DFT results

compound, symmetry, method, result
trigonal SbB2O4F, "P3_2, trigonal", r²SCAN, Sb RMS displacement per axis at 0 K 0.034 Å; B RMS displacement per axis at 0 K 0.050 Å; O RMS displacement per axis at 0 K 0.053 Å; F RMS displacement per axis at 0 K 0.067 Å
trigonal ZrRb2As2S6, "P-3, trigonal", r2SCAN+rVV10, Rb RMS displacement per axis at 0 K 0.057 Å; Zr RMS displacement per axis at 0 K 0.042 Å; As RMS displacement per axis at 0 K 0.047 Å; S RMS displacement per axis at 0 K 0.060 Å
tetragonal PbIF, "P4/nmm, tetragonal", r2SCAN+rVV10, Pb RMS displacement per axis at 0 K 0.041 Å; I RMS displacement per axis at 0 K 0.045 Å; F RMS displacement per axis at 0 K 0.070 Å
monoclinic GeAs, "C2/m, monoclinic", r2SCAN+rVV10, Ge RMS displacement per axis at 0 K 0.042 Å; As RMS displacement per axis at 0 K 0.043 Å
monoclinic sodium tantalum fluoride (Na3TaF8), "C2/c, monoclinic", r²SCAN, Na RMS displacement per axis at 0 K 0.069 Å; Ta RMS displacement per axis at 0 K 0.031 Å; F RMS displacement per axis at 0 K 0.065 Å
monoclinic Rb2Si2S5, "C2/c, monoclinic", r2SCAN+rVV10, Rb RMS displacement per axis at 0 K 0.058 Å; Si RMS displacement per axis at 0 K 0.053 Å; S RMS displacement per axis at 0 K 0.061 Å
rhombohedral bismuth indium selenide (BiInSe3), "R3m, rhombohedral", r2SCAN+rVV10, Bi RMS displacement per axis at 0 K 0.037 Å; In RMS displacement per axis at 0 K 0.045 Å; Se RMS displacement per axis at 0 K 0.046 Å
B4TeO8, C2/c, r²SCAN, B RMS displacement per axis at 0 K 0.049 Å; Te RMS displacement per axis at 0 K 0.033 Å; O RMS displacement per axis at 0 K 0.049 Å
monoclinic calcium ruthenium oxide (Ca3RuO6), "P2_1/c, monoclinic", r²SCAN, Ca RMS displacement per axis at 0 K 0.049 Å; Ru RMS displacement per axis at 0 K 0.031 Å; O RMS displacement per axis at 0 K 0.060 Å
NaZnHSe, R-3m, r²SCAN, Na RMS displacement per axis at 0 K 0.077 Å; Zn RMS displacement per axis at 0 K 0.050 Å; H RMS displacement per axis at 0 K 0.150 Å; Se RMS displacement per axis at 0 K 0.046 Å
rhombohedral lanthanum zinc cobalt oxide (La2ZnCoO6), "R-3, rhombohedral", r2SCAN+U, La RMS displacement per axis at 0 K 0.034 Å; Zn RMS displacement per axis at 0 K 0.038 Å; Co RMS displacement per axis at 0 K 0.033 Å; O RMS displacement per axis at 0 K 0.060 Å
orthorhombic LiMnF4·H2O, "Pnma, orthorhombic", r2SCAN+U, Li RMS displacement per axis at 0 K 0.092 Å; Mn RMS displacement per axis at 0 K 0.041 Å; O RMS displacement per axis at 0 K 0.074 Å; H RMS displacement per axis at 0 K 0.156 Å; F RMS displacement per axis at 0 K 0.066 Å
rhombohedral cadmium zinc selenide (CdZn4Se5), "R3m, rhombohedral", r²SCAN, Cd RMS displacement per axis at 0 K 0.047 Å; Zn RMS displacement per axis at 0 K 0.049 Å; Se RMS displacement per axis at 0 K 0.043 Å
hexagonal gallium zirconium nitride (GaZr4N3), "P6_3/mmc, hexagonal", r²SCAN, Ga RMS displacement per axis at 0 K 0.047 Å; Zr RMS displacement per axis at 0 K 0.032 Å; N RMS displacement per axis at 0 K 0.051 Å
SrCuP2O7, P21/c, r²SCAN, Sr RMS displacement per axis at 0 K 0.042 Å; Cu RMS displacement per axis at 0 K 0.042 Å; P RMS displacement per axis at 0 K 0.040 Å; O RMS displacement per axis at 0 K 0.058 Å
trigonal nickel platinum iridium oxide (NiPtIrO6), "P-31c, trigonal", r2SCAN+U, Ni RMS displacement per axis at 0 K 0.041 Å; Pt RMS displacement per axis at 0 K 0.025 Å; Ir RMS displacement per axis at 0 K 0.026 Å; O RMS displacement per axis at 0 K 0.052 Å